Crystal	System	Functional	Remark	Distance from the attacked Si to the leaving C [Å]	Distance from the attacked Si to the molecule's Br [Å]	Distance from the molecule's Br to the transferred H [Å]	Distance from the leaving C to the transferred H [Å]
organosilicate glass (SiCOH) with CH2 as a quarter of its bridges (modelled as Si32C16O48H32)	reaction Si-C + HBr → Si-Br + H-C of one molecule with one Si-C bond, at one 1.85 Å bond picked as typical, with the attacked Si bonded to 2 O and 2 C, and the leaving C to 2 H and 2 Si at angles of 110°, 110° and 111° to the bond, in the product	r2SCAN+rVV10	the glass is a bond-switching model	3.68	2.22	2.54	1.08